## MgCuP (Pnma), interstitial H, in the growth that favours it most
r2SCAN with HSE06 band edges results
formation energy with Fermi level at valence band top (charge +1): 1.70 eV
formation energy with Fermi level at valence band top (charge 0): 2.19 eV
formation energy with Fermi level at valence band top (charge -1): 2.80 eV

## BaGeTeO6 (P312, no. 149), self-localized electron
r2SCAN meta-GGA results
trapping energy: 0.48 eV
level below conduction band: 1.98 eV
distortion energy: 1.50 eV
hopping barrier: 0.41 eV

## Tl3Dy5 (P63/mcm, no. 193), (10-10) slab, terminated by Tl over Dy
r2SCAN meta-GGA results
work function: 4.18 eV

## benitoite-type MgKP3O9, hole trapped by its own lattice distortion
r2SCAN meta-GGA results
trapping energy: 0.82 eV
level above valence band: 2.20 eV
distortion energy: 1.38 eV

## rocksalt MgO, Ga_Mg–N_O complex
HSE06 hybrid DFT results
remark: Ga_Mg–N_O(+4) may not be converged; shallow levels aren't counted
highest stable charge: 4 e

## Cr4GeTe8 (F-43m), (100) surface, ending in 2 Te over Cr2Te2
r2SCAN+rVV10 results
surface energy: 0.38 J/m2

## hexagonal La2O3, diffusion of interstitial gold, q = -1
RPA+ on HSE06's orbitals results
remark: In r2SCAN a form with the displaced host atom further from the guest, or the host further rearranged, lies up to 0.2 eV below the lowest compact form; this method missed its lab check
migration barrier (within the (0 0 1) plane): 0.96 eV

## Ga2TeSe2 (I41md, no. 109), V_Ga center, growth conditions giving the lowest defect formation energy
r2SCAN+rVV10 with HSE06 band edges results
formation energy with Fermi level in mid gap: 1.39 eV

## Pd3Na2O4 (Immm, no. 71), (0 1 1) slab, terminated by Pd over O, from the bulk band edges
HSE06 hybrid DFT results
electron affinity: 2.91 eV

## TaLaO4 (Cmc21, no. 36), neutral V_O center, 4a site (0, 0.09, 0.58), O-rich conditions
r2SCAN meta-GGA results
formation energy: 6.47 eV

## NiY2BaO5 (Immm, no. 71), (0 1 0) slab, terminated by 2 O over BaY2NiO
r2SCAN+U results
empty surface states below conduction bottom: 0.22 eV
tensile surface stress averaged over directions: 2.0 N/m

## cubic GaN, Si_N center, growth conditions giving the lowest defect formation energy
r2SCAN with HSE06 band edges results
formation energy with Fermi level at valence band top (charge +3): 3.62 eV
formation energy with Fermi level at valence band top (charge +2): 4.44 eV
formation energy with Fermi level at valence band top (charge +1): 4.99 eV

## TiCu4Se4 (I-42m, no. 121), (0 0 1) slab, terminated by half a plane of Cu over 2 Se
r2SCAN meta-GGA results
surface energy: 0.59 J/m2

## Cd3Se2S (Cc, no. 9), (0 1 0) slab, terminated by Cd2Se2 over Cd2SeS, from the bulk band edges
HSE06 hybrid DFT results
ionization energy: 6.39 eV

## kotoite (Mg3B2O6), Ge_B center
HSE06 hybrid DFT results
transition level above valence band (+1/-1): 4.71 eV
transition level below conduction band (+1/-1): 2.56 eV

## GaHf2C (P63/mmc, no. 194), (10-11) slab, terminated by Ga over Hf and C and, on the other side, terminated by Hf over C
r2SCAN meta-GGA results
mean surface energy: 2.19 J/m²
mean tensile surface stress averaged over directions: 1.7 N/m